Computed values

Crystal & Symmetry & System & Method & Result & observed \\
\hline
V3O2Te4 & C2/m & - & r2SCAN+rVV10 & ΔE_f -1.10 eV atom⁻¹ & - \\
zircon-type HfSiO4 & - & start: r²SCAN & GW (G0W0@r2SCAN) & calculated bandgap energy 8.25 eV & HfSiO4 (amorphous): band gap = 6.0 eV \\